Simulation summary

Formula; Space group; Theory; Result
BaNiIrGe2; I-4m2; DFT (r2SCAN); "width of hyperbolic range 0.00 eV; mean interband ε2 from 800 to 2500 nm 25"
YCo3Cu2; P6/mmm; DFT (r2SCAN); "states at the Fermi level per eV per atom of its element (Y 4d) 0.37; states at the Fermi level per eV per atom of its element (Co 3d) 0.46; states at the Fermi level per eV per atom of its element (Cu 3d) 0.071"
BaCaSn6; P-6m2; DFT (r2SCAN); "quadrupole coupling size (Ca) 0.565 MHz; highest NQR line (Ca) 0.121 MHz"
LuScO2; R-3m; DFT (r2SCAN); computed band gap 0.00 eV
La2V2N5; P1; DFT (r2SCAN); "mean Bader basin volume (La) 18.5 Å³; mean Bader basin volume (V) 8.1 Å³; mean Bader basin volume (N) 14.2 Å³"
K2FeP2O7; P-42_1m; r²SCAN+U shifted to the HSE06 gap; "refractive index at long wavelengths 1.57; electronic permittivity 2.45; refractive index at 589 nm 1.58; birefringence at long wavelengths 0.011; birefringence at 589 nm 0.011; Abbe number 62"
RbLi2As; Pmmn; r²SCAN+rVV10 shifted to the HSE06 gap; "refractive index at long wavelengths 2.38; electronic permittivity 5.65; refractive index at 589 nm 2.74; birefringence at long wavelengths 0.084; birefringence at 589 nm 0.342; onset of direct absorption at 1 per μm 1.85 eV"
Ag2ZnGeTe4; I-4; r²SCAN+rVV10 shifted to the HSE06 gap; "computed onset above band gap 0.14 eV; onset of direct absorption at 10 per μm 1.68 eV; direct absorption at 589 nm 35 per μm; efficiency of an ideal solar cell 0.5 μm thick by direct absorption 26.9 %"